Within r²SCAN, Ag3Mg4F12 (space group Im-3, cubic) is found to have a spontaneous magnetization of 0.050 T and a spin polarization at EF of -100 %. Within r²SCAN, MgCd2PuO6 (space group R3, rhombohedral) is found to have a spontaneous magnetization of 0.18 T.